* SnTiMoS₆ in Cm, monoclinic: rev-vdW-DF2 N(E) within ~0.2 eV of E_F 0.468 states/eV per atom